When a (1 0 0)-oriented Zr4NiGa surface in I422 (13.3 Å film) is calculated with optB88-vdW (remark: doubtful: it includes the strain energy of another functional's geometry), the surface energy σ is 2.05 J/m^2. When a (1 0 0)-oriented Ti2TaAl9 surface in C2/m (20.5 Å film) is calculated with r2SCAN+SOC (remark: doubtful: it includes the strain energy of another functional's geometry), the surface energy σ is 1.67 J/m^2. We ran r²SCAN on a (1 0 0)-oriented La4SSe5 surface in Immm (4.3 Å film) and found that its surface energy σ is 0.62 J/m^2. We ran r²SCAN on a (0 0 1)-oriented Y5GeTe4 surface in I4/m (6.0 Å film) and found that its surface energy σ is 0.47 J/m^2.